DFT results

Calculations on Sc3NiRh2Sn3 (P-62m) with r2SCAN yield a Sc 3d contribution to N(E<sub>F</sub>) in states per eV per Sc atom of 0.31, a Ni 3d contribution to N(E<sub>F</sub>) in states per eV per Ni atom of 0.15, a Rh 4d contribution to N(E<sub>F</sub>) in states per eV per Rh atom of 0.29, a Sn 5s contribution to N(E<sub>F</sub>) in states per eV per Sn atom of 0.013 and a Sn 5p contribution to N(E<sub>F</sub>) in states per eV per Sn atom of 0.17.
With r2SCAN, we obtain for In<sub>8</sub>Sb (I4/mmm) an In 5s contribution to N(E<sub>F</sub>) in states per eV per In atom of 0.12, an In 5p contribution to N(E<sub>F</sub>) in states per eV per In atom of 0.32, a Sb 5s contribution to N(E<sub>F</sub>) in states per eV per Sb atom of 0.085 and a Sb 5p contribution to N(E<sub>F</sub>) in states per eV per Sb atom of 0.46.
With r2SCAN, we obtain for Y2PdGa2 (C2/m) an Y 4d contribution to N(E<sub>F</sub>) in states per eV per Y atom of 0.63, a Pd 4d contribution to N(E<sub>F</sub>) in states per eV per Pd atom of 0.19, a Ga 4s contribution to N(E<sub>F</sub>) in states per eV per Ga atom of 0.021 and a Ga 4p contribution to N(E<sub>F</sub>) in states per eV per Ga atom of 0.48.
With r2SCAN, we obtain for Pt<sub>3</sub>YCa<sub>2</sub> (Cmmm) a Ca 3d contribution to N(E<sub>F</sub>) in states per eV per Ca atom of 0.29, an Y 4d contribution to N(E<sub>F</sub>) in states per eV per Y atom of 0.60 and a Pt 5d contribution to N(E<sub>F</sub>) in states per eV per Pt atom of 0.12.
With r2SCAN, we obtain for SnInAg (Ima2) an Ag 4d contribution to N(E<sub>F</sub>) in states per eV per Ag atom of 0.066, an In 5s contribution to N(E<sub>F</sub>) in states per eV per In atom of 0.15, an In 5p contribution to N(E<sub>F</sub>) in states per eV per In atom of 0.32, a Sn 5s contribution to N(E<sub>F</sub>) in states per eV per Sn atom of 0.11 and a Sn 5p contribution to N(E<sub>F</sub>) in states per eV per Sn atom of 0.45.
Calculations on YNiRu2C (P4/mmm) with r2SCAN yield an Y 4d contribution to N(E<sub>F</sub>) in states per eV per Y atom of 0.049, a Ni 3d contribution to N(E<sub>F</sub>) in states per eV per Ni atom of 0.37, a Ru 4d contribution to N(E<sub>F</sub>) in states per eV per Ru atom of 0.48 and a C 2p contribution to N(E<sub>F</sub>) in states per eV per C atom of 0.087.
With r2SCAN, we obtain for TiFe6P4 (P-6m2) a Ti 3d contribution to N(E<sub>F</sub>) in states per eV per Ti atom of 0.32, a Fe 3d contribution to N(E<sub>F</sub>) in states per eV per Fe atom of 0.32 and a P 3p contribution to N(E<sub>F</sub>) in states per eV per P atom of 0.044.
With r2SCAN, we obtain for GaRh<sub>2</sub>BaGe (I4mm) a Ba 5d contribution to N(E<sub>F</sub>) in states per eV per Ba atom of 0.37, a Rh 4d contribution to N(E<sub>F</sub>) in states per eV per Rh atom of 0.30, a Ga 4s contribution to N(E<sub>F</sub>) in states per eV per Ga atom of 0.061, a Ga 4p contribution to N(E<sub>F</sub>) in states per eV per Ga atom of 0.25, a Ge 4s contribution to N(E<sub>F</sub>) in states per eV per Ge atom of 0.036 and a Ge 4p contribution to N(E<sub>F</sub>) in states per eV per Ge atom of 0.29.
With r2SCAN, we obtain for YScCuAg (P4mm) an Y 4d contribution to N(E<sub>F</sub>) in states per eV per Y atom of 0.77, a Sc 3d contribution to N(E<sub>F</sub>) in states per eV per Sc atom of 0.84, a Cu 3d contribution to N(E<sub>F</sub>) in states per eV per Cu atom of 0.099 and an Ag 4d contribution to N(E<sub>F</sub>) in states per eV per Ag atom of 0.045.
With r2SCAN, we obtain for W<sub>7</sub>Ta (P4/mmm) a Ta 5d contribution to N(E<sub>F</sub>) in states per eV per Ta atom of 0.24 and a W 5d contribution to N(E<sub>F</sub>) in states per eV per W atom of 0.26.
With r²SCAN+rVV10, we obtain for ScMgBa<sub>2</sub>Se<sub>5</sub> (Cmc2<sub>1</sub>) a Ba 5d contribution to N(E<sub>F</sub>) in states per eV per Ba atom of 0.11, a Sc 3d contribution to N(E<sub>F</sub>) in states per eV per Sc atom of 0.067 and a Se 4p contribution to N(E<sub>F</sub>) in states per eV per Se atom of 1.13.
With r2SCAN, we obtain for ordered Zr<sub>0.2</sub>Ti<sub>0.8</sub>Fe (P4/mmm) a Zr 4d contribution to N(E<sub>F</sub>) in states per eV per Zr atom of 0.40, a Ti 3d contribution to N(E<sub>F</sub>) in states per eV per Ti atom of 0.40 and a Fe 3d contribution to N(E<sub>F</sub>) in states per eV per Fe atom of 0.69.
With r2SCAN, we obtain for GaPtRuTi (I-4m2) a Ti 3d contribution to N(E<sub>F</sub>) in states per eV per Ti atom of 0.36, a Ru 4d contribution to N(E<sub>F</sub>) in states per eV per Ru atom of 0.29, a Pt 5d contribution to N(E<sub>F</sub>) in states per eV per Pt atom of 0.13, a Ga 4s contribution to N(E<sub>F</sub>) in states per eV per Ga atom of 0.018 and a Ga 4p contribution to N(E<sub>F</sub>) in states per eV per Ga atom of 0.14.
With r2SCAN, we obtain for CuPtNiFe (I-4m2) a Fe 3d contribution to N(E<sub>F</sub>) in states per eV per Fe atom of 0.51, a Ni 3d contribution to N(E<sub>F</sub>) in states per eV per Ni atom of 0.44, a Pt 5d contribution to N(E<sub>F</sub>) in states per eV per Pt atom of 0.21 and a Cu 3d contribution to N(E<sub>F</sub>) in states per eV per Cu atom of 0.15.
With r2SCAN, we obtain for Zr<sub>5</sub>Ge<sub>3</sub>B (P6<sub>3</sub>/mcm) a Zr 4d contribution to N(E<sub>F</sub>) in states per eV per Zr atom of 0.80, a Ge 4s contribution to N(E<sub>F</sub>) in states per eV per Ge atom of 0.004, a Ge 4p contribution to N(E<sub>F</sub>) in states per eV per Ge atom of 0.13 and a B 2p contribution to N(E<sub>F</sub>) in states per eV per B atom of 0.27.
Calculations on Al<sub>3</sub>V<sub>4</sub>Ti<sub>2</sub> (C2/m) with r2SCAN yield a Ti 3d contribution to N(E<sub>F</sub>) in states per eV per Ti atom of 0.62, a V 3d contribution to N(E<sub>F</sub>) in states per eV per V atom of 0.86 and an Al 3p contribution to N(E<sub>F</sub>) in states per eV per Al atom of 0.18.
With r2SCAN, we obtain for GaMgCe (P-62m) a Ce 5d contribution to N(E<sub>F</sub>) in states per eV per Ce atom of 0.17, a Ce 4f contribution to N(E<sub>F</sub>) in states per eV per Ce atom of 0.11, a Ga 4s contribution to N(E<sub>F</sub>) in states per eV per Ga atom of 0.001 and a Ga 4p contribution to N(E<sub>F</sub>) in states per eV per Ga atom of 0.12.
Calculations on AgRh<sub>5</sub>Ca<sub>2</sub>B<sub>2</sub> (P4/mbm) with r2SCAN yield a Ca 3d contribution to N(E<sub>F</sub>) in states per eV per Ca atom of 0.10, a Rh 4d contribution to N(E<sub>F</sub>) in states per eV per Rh atom of 0.55, an Ag 4d contribution to N(E<sub>F</sub>) in states per eV per Ag atom of 0.13 and a B 2p contribution to N(E<sub>F</sub>) in states per eV per B atom of 0.18.
With r2SCAN, we obtain for Al<sub>2</sub>Fe<sub>2</sub>Mn<sub>2</sub>CrW (P-4m2) a W 5d contribution to N(E<sub>F</sub>) in states per eV per W atom of 0.46, a Cr 3d contribution to N(E<sub>F</sub>) in states per eV per Cr atom of 0.97, a Mn 3d contribution to N(E<sub>F</sub>) in states per eV per Mn atom of 0.77, a Fe 3d contribution to N(E<sub>F</sub>) in states per eV per Fe atom of 1.33 and an Al 3p contribution to N(E<sub>F</sub>) in states per eV per Al atom of 0.24.
Calculations on PtTa<sub>2</sub>S<sub>6</sub> (C2/m) with r²SCAN+rVV10 yield a Pt 5d contribution to N(E<sub>F</sub>) in states per eV per Pt atom of 0.10, a Ta 5d contribution to N(E<sub>F</sub>) in states per eV per Ta atom of 0.23 and a S 3p contribution to N(E<sub>F</sub>) in states per eV per S atom of 0.058.
Calculations on PuAg<sub>2</sub>Cs<sub>3</sub>Br<sub>9</sub> (P-3m1) with r²SCAN+U yield an Ag 4d contribution to N(E<sub>F</sub>) in states per eV per Ag atom of 0.56, a Pu 6d contribution to N(E<sub>F</sub>) in states per eV per Pu atom of 0.039, a Pu 5f contribution to N(E<sub>F</sub>) in states per eV per Pu atom of 1.73 and a Br 4p contribution to N(E<sub>F</sub>) in states per eV per Br atom of 0.26.
With r2SCAN, we obtain for AgPdMgSc (F-43m) a Sc 3d contribution to N(E<sub>F</sub>) in states per eV per Sc atom of 1.23, a Pd 4d contribution to N(E<sub>F</sub>) in states per eV per Pd atom of 0.17 and an Ag 4d contribution to N(E<sub>F</sub>) in states per eV per Ag atom of 0.051.
Calculations on SnPd<sub>6</sub>Ca (P-6m2) with r2SCAN yield a Ca 3d contribution to N(E<sub>F</sub>) in states per eV per Ca atom of 0.11, a Pd 4d contribution to N(E<sub>F</sub>) in states per eV per Pd atom of 0.17, a Sn 5s contribution to N(E<sub>F</sub>) in states per eV per Sn atom of 0.084 and a Sn 5p contribution to N(E<sub>F</sub>) in states per eV per Sn atom of 0.21.
With r2SCAN, we obtain for CuZrY (C2/m) an Y 4d contribution to N(E<sub>F</sub>) in states per eV per Y atom of 1.07, a Zr 4d contribution to N(E<sub>F</sub>) in states per eV per Zr atom of 1.24 and a Cu 3d contribution to N(E<sub>F</sub>) in states per eV per Cu atom of 0.091.
With r2SCAN, we obtain for Zn<sub>4</sub>Zr<sub>5</sub>Si<sub>4</sub> (I4/m) a Zr 4d contribution to N(E<sub>F</sub>) in states per eV per Zr atom of 0.65, a Zn 3d contribution to N(E<sub>F</sub>) in states per eV per Zn atom of 0.009 and a Si 3p contribution to N(E<sub>F</sub>) in states per eV per Si atom of 0.11.
Calculations on ZnTb (Pm-3m) with r2SCAN yield a Tb 5d contribution to N(E<sub>F</sub>) in states per eV per Tb atom of 1.43 and a Zn 3d contribution to N(E<sub>F</sub>) in states per eV per Zn atom of 0.022.
Calculations on Zr4Ir (I4/m) with r2SCAN yield a Zr 4d contribution to N(E<sub>F</sub>) in states per eV per Zr atom of 0.99 and an Ir 5d contribution to N(E<sub>F</sub>) in states per eV per Ir atom of 0.34.
With r2SCAN, we obtain for monoclinic Al₁₁MnY (C2/m, No. 12) an Y 4d contribution to N(E<sub>F</sub>) in states per eV per Y atom of 0.62, a Mn 3d contribution to N(E<sub>F</sub>) in states per eV per Mn atom of 0.79 and an Al 3p contribution to N(E<sub>F</sub>) in states per eV per Al atom of 0.22.
Calculations on Zn<sub>5</sub>Ag<sub>4</sub>Sc (P4/mmm) with r2SCAN yield a Sc 3d contribution to N(E<sub>F</sub>) in states per eV per Sc atom of 1.31, an Ag 4d contribution to N(E<sub>F</sub>) in states per eV per Ag atom of 0.037 and a Zn 3d contribution to N(E<sub>F</sub>) in states per eV per Zn atom of 0.007.
Calculations on Pd<sub>12</sub>Mg<sub>3</sub>Sb (P4/mmm) with r2SCAN yield a Pd 4d contribution to N(E<sub>F</sub>) in states per eV per Pd atom of 0.78, a Sb 5s contribution to N(E<sub>F</sub>) in states per eV per Sb atom of 0.030 and a Sb 5p contribution to N(E<sub>F</sub>) in states per eV per Sb atom of 0.26.
Calculations on Ir (R-3m) with r2SCAN yield an Ir 5d contribution to N(E<sub>F</sub>) in states per eV per Ir atom of 0.97.
With r2SCAN, we obtain for hexagonal RhU₂Si₃ (P6/mmm, No. 191) a U 6d contribution to N(E<sub>F</sub>) in states per eV per U atom of 0.41, a U 5f contribution to N(E<sub>F</sub>) in states per eV per U atom of 1.80, a Rh 4d contribution to N(E<sub>F</sub>) in states per eV per Rh atom of 0.43 and a Si 3p contribution to N(E<sub>F</sub>) in states per eV per Si atom of 0.14.